Simulation summary

## gaseous acnac, name: the neutral radical of the 4-methylamino-3-penten-2-onato ligand
ωB97M-V//ωB97X-D3(BJ) results
C 2p share of the orbital emptied by vertical ionization: 52 %
N 2p share of the orbital emptied by vertical ionization: 30 %
O 2p share of the orbital emptied by vertical ionization: 13 %
H 1s share of the orbital emptied by vertical ionization: 4 %
root-mean-square radius of the orbital emptied by vertical ionization: 1.9 Å

## gaseous IrCp(SMe2), name: (cyclopentadienyl)(dimethyl sulfide)iridium
ωB97M-V//ωB97X-D3(BJ) results
remark: a ground state's spin is unsure
C 2p share of the orbital emptied by vertical ionization: 44 %
Ir 5d share of the orbital emptied by vertical ionization: 40 %
S 3p share of the orbital emptied by vertical ionization: 5 %
share of the orbital emptied by vertical ionization that lies outside the free atoms' occupied shells: 7 %
root-mean-square radius of the orbital emptied by vertical ionization: 2.1 Å

## gaseous BMe3(NMe3), name: trimethyl(trimethylamine)boron
ωB97M-V//ωB97X-D3(BJ) results
C 2p share of the orbital emptied by vertical ionization: 63 %
B 2p share of the orbital emptied by vertical ionization: 18 %
H 1s share of the orbital emptied by vertical ionization: 13 %
C 2s share of the orbital emptied by vertical ionization: 4 %
root-mean-square radius of the orbital emptied by vertical ionization: 1.8 Å

## gaseous tBuF, name: tert-butyl fluoride
ωB97M-V//ωB97X-D3(BJ) results
C 2p share of the orbital emptied by vertical ionization: 58 %
F 2p share of the orbital emptied by vertical ionization: 25 %
H 1s share of the orbital emptied by vertical ionization: 13 %
root-mean-square radius of the orbital emptied by vertical ionization: 1.7 Å